Simulation summary

Na2GeSeS2 [Cmc21]; DFT-r2SCAN; shear modulus: 9 GPa; Young's modulus: 24 GPa
tetragonal Ni4Ga4Sn [P4/nmm]; DFT-r2SCAN; shear modulus: 52 GPa; Young's modulus: 139 GPa
trigonal Cs12HfSiTe2F16 [P-3m1]; r²SCAN+rVV10; shear modulus: 13 GPa; Young's modulus: 33 GPa
tetragonal CaY6ThON7 [P4/mmm]; r²SCAN+rVV10; shear modulus: 114 GPa; Young's modulus: 279 GPa
orthorhombic Ni5Pt3 [Immm]; DFT-r2SCAN; shear modulus: 94 GPa; Young's modulus: 248 GPa
rhombohedral Ni3InSnSe2 [R-3m]; DFT-r2SCAN; shear modulus: 38 GPa; Young's modulus: 98 GPa
hexagonal Li2MgO2 [P6_3/mmc]; r²SCAN+rVV10; shear modulus: 65 GPa; Young's modulus: 160 GPa
hexagonal Zr2CdN [P6_3/mmc]; DFT-PBEsol; shear modulus: 75 GPa; Young's modulus: 189 GPa
cubic Mg2RuH6 [Fm-3m]; r²SCAN+rVV10; shear modulus: 58 GPa; Young's modulus: 142 GPa
monoclinic GdBi11Ge12Te36 [C2]; r²SCAN+rVV10; shear modulus: 13 GPa; Young's modulus: 33 GPa
Sr5Mg24Ge18 [Cmmm]; DFT-r2SCAN; shear modulus: 40 GPa; Young's modulus: 96 GPa
TbFeSi [P4/nmm]; DFT-r2SCAN; shear modulus: 49 GPa; Young's modulus: 125 GPa
Mg3As2 [Ia-3]; r²SCAN+rVV10; shear modulus: 31 GPa; Young's modulus: 77 GPa
orthorhombic BiNb2O6 [Pnma]; DFT-r2SCAN; shear modulus: 66 GPa; Young's modulus: 162 GPa
Hg2SnSiAs4 [I-4]; r²SCAN+rVV10; shear modulus: 29 GPa; Young's modulus: 75 GPa
Li7BiSe2 [Immm]; DFT-r2SCAN; shear modulus: 24 GPa; Young's modulus: 56 GPa
tetragonal NaAlSiSe4 [I-4]; DFT-r2SCAN; shear modulus: 13 GPa; Young's modulus: 33 GPa
Fe3B4 [Immm]; DFT-r2SCAN; shear modulus: 163 GPa; Young's modulus: 405 GPa
tetragonal Ca6CoCr5O24 [I-4m2]; r²SCAN+U; shear modulus: 29 GPa; Young's modulus: 78 GPa
cubic Th8FeCo6NiSb8 [F-43m]; r²SCAN+rVV10; shear modulus: 51 GPa; Young's modulus: 133 GPa
trigonal Y3InAs2Te2 [P3m1]; DFT-r2SCAN; shear modulus: 31 GPa; Young's modulus: 77 GPa
tetragonal manganese monoxide (MnO) [I-4m2]; r²SCAN+U; shear modulus: 27 GPa; Young's modulus: 75 GPa; vs observed: MnO (Fm-3m): shear modulus = 68.3 GPa (300 K); MnO (cubic, Fm-3m): Young's modulus = 173 GPa (polycrystal, 293 K)
tetragonal MgTiON [P4/nmm]; DFT-r2SCAN; shear modulus: 169 GPa; Young's modulus: 402 GPa
tetragonal Gd2BeB2O7 [P-42_1m]; DFT-r2SCAN; shear modulus: 108 GPa; Young's modulus: 273 GPa
triclinic PrFeGe2 [P-1]; DFT-r2SCAN; shear modulus: 41 GPa; Young's modulus: 107 GPa
triclinic Ba7ZnIr8F48 [P1]; DFT-r2SCAN; shear modulus: 22 GPa; Young's modulus: 55 GPa
Na2Sn3O7 [P-1]; DFT-r2SCAN; shear modulus: 33 GPa; Young's modulus: 86 GPa
A15 iron; DFT-r2SCAN; shear modulus: 72 GPa; Young's modulus: 189 GPa; vs observed: Fe (Im-3m): shear modulus = 81.6 GPa (293 K, soft), Young's modulus = 210 GPa (welded)
trigonal MgBeF4 [P3_121]; r²SCAN+rVV10; shear modulus: 5 GPa; Young's modulus: 12 GPa
rhombohedral Hg3Hf6N4 [R-3m]; DFT-r2SCAN; shear modulus: 74 GPa; Young's modulus: 195 GPa
monoclinic TiSnWO7 [P2_1/c]; r²SCAN+rVV10; shear modulus: 53 GPa; Young's modulus: 137 GPa
orthorhombic tin monoselenide [Pnma]; r²SCAN+rVV10; shear modulus: 20 GPa; Young's modulus: 48 GPa; vs observed: shear modulus = 9.7 GPa (ultrasonic pulse echo), Young's modulus = 39 GPa (α)